We ran DFT-r2SCAN on tetragonal Nb₆MoZn (space group I4/mmm) and found that its R(450 nm) is 59 %, its R(550 nm) is 63 %, its R(633 nm) is 71 % and its R(650 nm) is 71 %.